Compound & Symmetry & System & Theory & Remark & Result \\
\hline
monoclinic ZrI$_4$ (zirconium tetraiodide) & C2/c, monoclinic & -2.25% biaxial strain in the (001) plane & PBE+D3(BJ) & - & maximum distance from Zr to its first-shell neighbors 3.012 Å; strain along the (001) plane normal 1.000 % \\
Zr5CN4 & C2/m & +0.8% biaxial strain in the (100) plane & r²SCAN & - & maximum distance from Zr to its first-shell neighbors 2.356 Å; strain along the (100) plane normal -0.510 % \\
monoclinic HfZr$_4$TiN$_6$ & Cm, monoclinic & -2.4% biaxial strain in the (100) plane & PBE & - & maximum distance from Zr to its first-shell neighbors 2.365 Å; strain along the (100) plane normal 2.167 % \\
Hf2ZrTiO8 & P-4m2 & +2.4% biaxial strain in the (001) plane & LDA & doubtful & maximum distance from Zr to its first-shell neighbors 2.131 Å \\
orthorhombic PbZrO$_3$ (lead zirconium oxide) & Amm2, orthorhombic & -3% biaxial strain in the (001) plane & PBE & - & maximum distance from Zr to its first-shell neighbors 2.261 Å; strain along the (001) plane normal 2.969 % \\
Hf2ZrNbO8 & Pmm2 & +1% uniaxial strain along [100] & PBEsol & - & maximum distance from Zr to its first-shell neighbors 2.079 Å; strain averaged over the two transverse directions -0.319 % \\
orthorhombic Zr$_2$HfTiO$_8$ & Immm, orthorhombic & +0.8% biaxial strain in the (001) plane & PBEsol & - & maximum distance from Zr to its first-shell neighbors 2.104 Å; strain along the (001) plane normal -0.284 % \\
ZrTi3Si2Ge2 & Pm & -0.8% biaxial strain in the (010) plane & r²SCAN & - & maximum distance from Zr to its first-shell neighbors 2.957 Å; strain along the (010) plane normal 0.580 % \\
ZrP2S6 & Fdd2 & +2.4% biaxial strain in the (100) plane & PBEsol & - & maximum distance from Zr to its first-shell neighbors 2.575 Å; strain along the (100) plane normal -2.385 % \\
orthorhombic HfZr$_2$TaMo$_2$ & Imm2, orthorhombic & +1.5% biaxial strain in the (001) plane & PBEsol & - & maximum distance from Zr to its first-shell neighbors 3.192 Å; strain along the (001) plane normal -1.724 % \\
orthorhombic BaAg$_2$ZrTe$_4$ & Cmm2, orthorhombic & +3% uniaxial strain along [100] & PBE & - & maximum distance from Zr to its first-shell neighbors 2.781 Å; strain averaged over the two transverse directions -1.183 % \\
monoclinic GeZrO$_4$ & P2$_1$/m, monoclinic & -1% uniaxial strain along [010] & PBE & - & maximum distance from Zr to its first-shell neighbors 2.235 Å; strain averaged over the two transverse directions 0.063 % \\
orthorhombic BaZrTe$_6$ & Amm2, orthorhombic & - & PBE+D3(BJ) & - & maximum distance from Zr to its first-shell neighbors 3.189 Å \\
monoclinic ZrTiSi$_2$ & P2$_1$/m, monoclinic & +1% biaxial strain in the (100) plane & PBEsol & - & maximum distance from Zr to its first-shell neighbors 2.838 Å; strain along the (100) plane normal -0.510 % \\
orthorhombic Hf$_3$ZrO$_8$ & Pmm2, orthorhombic & - & PBEsol & - & maximum distance from Zr to its first-shell neighbors 2.072 Å \\
orthorhombic HfZr$_3$O$_8$ & Cmmm, orthorhombic & at 2 GPa & PBEsol & - & maximum distance from Zr to its first-shell neighbors 2.191 Å; ΔV/V -0.751 % \\